Calculated properties

crystal, symmetry, measured, method, remark, result
Sn2CuAg, P-3m1, -, r2SCAN meta-GGA, -, bulk modulus 74 GPa
Al2InSb3, P3m1, -, LAK, -, volume 33 Å³ per atom
Al2InN3, I-4m2, -, PBEsol on HSE06 bands + spin-orbit coupling, -, electron mobility at 300 K (mean over directions) 714.0 cm²/(V s); electron mobility at 300 K (in the basal plane) 675.4 cm²/(V s); electron mobility at 300 K (along c) 791.2 cm²/(V s); hole mobility at 300 K (mean over directions) 22.49 cm²/(V s); hole mobility at 300 K (in the basal plane) 23.53 cm²/(V s); hole mobility at 300 K (along c) 20.41 cm²/(V s)
CuRh3, P-6m2, -, DFT (PBEsol), -, lowest optical phonon at the zone centre (negative if imaginary) 92.98 cm⁻¹; resistivity from phonons at 300 K (in the basal plane) 11.92 μΩ cm; resistivity from phonons at 300 K (along c) 16.10 μΩ cm; electron-phonon coupling constant λ 0.397; electrons' mean free path at 300 K 4.513 nm
zinc-blende AlP, F-43m, "band gap 2.45 eV (zincblende, 298 K, indirect)", DFT (PBEsol), -, calculated band gap 1.4 eV
AlScN2, P4/mmm, -, DFT (PBEsol), -, lattice constant a 3.034 Å; lattice constant c 4.311 Å; density 4.183 g/cm³; mean distance to the nearest neighbour 2.145 Å; shortest distance from Al to its first shell of neighbours 2.145 Å; longest distance from Al to its first shell of neighbours 2.155 Å
CuPt-ordered InAlP2, R3m, "Al0.5In0.5P (alloy, F-43m): smallest direct gap 2.61 eV (film, 6e+17 carriers per cm³, p-type cladding layer in laser structure, photoreflectance)", GW (G0W0@PBE), -, calculated smallest direct gap 2.377 eV
antifluorite K2Se, Fm-3m, -, DFT (PBEsol), doubtful, hole mass (harmonic mean over directions) 2.829 m_e